DFT results

## WICl₃ (space group No. 12)
r²SCAN+U+rVV10 results
hole mass (along a): 2.5 m_e
hole mass (along b): 5.1 m_e
hole mass (normal to the ab plane): 49 m_e